Computed values

With DFT (r2SCAN), we obtain for an In atom (bonded to 5 O; 3.16 Å from the defect) at interstitial H (charge +1; as a hydroxyl; nearest metals Zn at 2.4 Å, Zn at 2.5 Å, In at 2.7 Å, In at 2.7 Å and Zn at 3.0 Å) in amorphous In-Zn oxide (In:Zn = 1:2) (remark: not checked against measurements; a learned potential made the glass; without the cell's charged background, about 0.2 eV higher per unit of positive charge; with the core hole its sign may differ) an initial-state In 1s core-level binding energy shift relative to the In average in the defect-free film of 0.00 eV and an initial-state ΔBE(In 1s) vs. the same atom without the defect of -0.01 eV.
Calculations on the Sb(C) defect in diamond (C) (defect charge of +1) with HSE06 (partly with r2SCAN force constants) + T-matrix (remark: not checked against measurements; from a small supercell, whose images affect the defect strongly) yield a first (lowest) phonon-scattering resonance frequency, from phase shifts, whether sharp or broad of 6.7 THz.
With TASK, we obtain for Zn_Si near the a-SiO2/a-InGaZnO4 interface (a-SiO2 side, 0.5 Å from interface 2, site with 4 O nearest neighbors) (remark: one site in one model; includes a wider rearrangement of the stack; involves a charge at which the stack's own anions bond to each other; not converged with the cell's size; the same calculation in HSE06 missed its lab check) an effective correlation energy U_eff at charge state -1 of 0.68 eV.
Calculations on the initially bare (1-102) surface of α-Al2O3 after O → 2 Cl exchange at 0.8 O sites per nm² (surface unit cell of 1.22 nm²) with rev-vdW-DF2//r2SCAN+rVV10 yield a vacuum level shift relative to the unmodified surface, referenced to the electrostatic potential deep in the slab of 0.80 eV.
With DFT (r2SCAN), we obtain for Ca(i) diffusion in zircon (ZrSiO4) (path: the lowest for long-range travel along one line, charge +2) (remark: not checked against measurements) a lowest principal component of the activation elastic dipole tensor, transition state minus the orientation average of the ground state (positive if the crystal expands) of -2.9 eV, an intermediate principal value of the saddle-point elastic dipole tensor relative to the orientation-averaged ground state (positive = expansive) of -1.2 eV and a maximum eigenvalue of the elastic dipole difference P_saddle − ⟨Pgs⟩, with ⟨ ⟩ the average over orientations (positive = expansive) of 1.3 eV.
With r2SCAN ΔSCF on r2SCAN+rVV10 geometries, we obtain for a Si atom (in C4H13N2Si; bonded to H and 2 N, and to N of the surface) of the adsorbed product of the step N-H* + SiH(NMe2)3 → N-SiH(NMe2)2* + HNMe2 on NH/TiN(111) (1 ML, bulk-continuation N sites) (θ = 1.08 nm⁻²) (remark: not checked against measurements; an idealized termination; the product may have lower forms) an initial-state part of the Si 2p3/2 shift (relative to Si bonded to H and 3 N in gaseous SiH(NMe2)3, after adding the adsorbate-free surface's work function) of -0.29 eV.
Calculations on a surface O atom (bonded to 4 La; 0.9 Å below the adsorbate-free surface's top heavy atom) beside reacted SiMe3Cl (split into C3H9Si (on O) and Cl (on La)) on adsorbate-free hexagonal La2O3(0001) (θ = 0.83 nm⁻²) with r2SCAN on r2SCAN+rVV10 geometries (remark: other products may be lower) yield an O Bader charge (ground state) of -1.35 e.
With r2SCAN ΔSCF on HSE06 geometries, we obtain for an O atom (bonded to 3 Al at 1.81 to 1.95 Å; 2.0 Å from the defect's centre; 3.0 Å into the amorphous Al2O3 from the interface) at an O vacancy (charge +2; 3.7 Å into the amorphous Al2O3 from the interface) in a stack of a-Al2O3 on a-SiO2 (remark: atoms' shifts narrowly missed their lab check; one small model of the interface; includes a wider rearrangement of the stack) an O 1s chemical shift from the average binding energy in the bulk-like region of the amorphous Al2O3 in the absence of the defect of 0.97 eV.
With HSE06 on r2SCAN geometries, we obtain for an In atom (bonded to 6 O; 3.83 Å from the defect) at two interstitial H from a split H2 (charge 0; as one H on metal and a hydroxyl; the metals nearest to either H are In at 1.9 Å, Zn at 2.4 Å, Zn at 2.4 Å, Zn at 2.5 Å and Zn at 2.5 Å) in amorphous In-Ga-Zn oxide (In:Ga:Zn = 2:1:2) (remark: such values missed their lab check, which had only other elements; a learned potential made the glass; the sign means little, as η is near 1) a ¹¹⁵In NQCC (C_Q) of -104 MHz.
With DFT (r2SCAN), we obtain for Sr on Zn's site in ZnInGaO4 (R3m) (ordered model, neutral) an off-center displacement of Sr of 0.06 Å.
Calculations on polar orthorhombic HfO2 (space group 29) with cation-site Gd at 6.25% and compensating O vacancies on 1.56% of the O sublattice ((001)-oriented film at 0% epitaxial strain, biaxial, one Hf30Gd2O63 special quasirandom structure, uniform switching through the Pbcm phase, oxygen ions passing through the cation planes) with DFT (LDA) (remark: the same calculation in r2SCAN+rVV10 missed its lab check; real films switch at far lower fields) yield an intrinsic coercive field from the maximum slope of the switching path, forward of 18.9 MV/cm and an intrinsic coercive field from the maximum slope of the switching path, backward of 18.8 MV/cm.
Calculations on the reaction SiN(CH3)2* + H* → HN(CH3)2* + Si* on Sc/Si-terminated ScSi(010) (axes c < a < b) with harmonic transition-state theory on rev-vdW-DF2 (remark: this method missed its lab check on barriers; a lower path, on which other bonds change too, may exist) yield a lg(kf/s⁻¹) at 200 °C, site-normalised, unit coverages of -6.1, a lg(kf/s⁻¹) at 300 °C, site-normalised, unit coverages of -2.7, a lg(kf/s⁻¹) at 400 °C, site-normalised, unit coverages of -0.3 and a 300 °C reverse rate constant per site at unit coverages, log10(k/s⁻¹) of -2.5.
Calculations on the first saddle point on the aqueous acid-hydrolysis path with H3O⁺ for In-P bond cleavage in the InP model cluster In(OH)2(H2O)-PH2 (6 further explicit waters, etchant at 1 mol/L, hydrolysis; at this point: H transfer) with B3LYP-D4/C-PCM yield an In–P distance to the leaving group of 2.530 Å and an imag. freq. (abs. value) of 1118 cm^-1.
With DFT (r2SCAN), we obtain for the P vacancy at the P core of the 90° Shockley partial in InP (F-43m) (Burgers vector 1/6⟨112⟩, line along ⟨110⟩, glide plane (111), core structure: glide set, with the double-period reconstruction, one defect per 16.7 Å of line) (remark: not checked against measurements; a neighbour fills the vacancy at the core or in the bulk) a charge transition level ε(+1/-1) in the bulk, relative to the VBM of 0.76 eV.
With r2SCAN+rVV10, we obtain for polar orthorhombic Hf0.5Zr0.5O2 (space group 29) with cation-site La at 12.5% and compensating O vacancies on 3.12% of the O sublattice ((111)-oriented film at +2% biaxial strain, single Hf14Zr14La4O62 special quasirandom structure, lowest unconstrained polarization-switching path found for 32 formula units) (remark: the polar phase is strongly distorted; the saddle is unconfirmed) a transition-state cell volume normalized per cation site of 35.68 Å³ and a theoretical energy band gap (at the transition state) of 4.0 eV.
Calculations on Be on B's site next to C on N's site in BN (F-43m) (in its lowest form at each charge) with hybrid DFT (HSE06) (remark: not checked against measurements) yield a charge-state transition level (0/−) referenced to the VBM of 1.43 eV, a d(ET − EV)/dp, 0/-1 level of -1 meV/GPa and a d[EC − ε(0/-1)]/dP of 4 meV/GPa.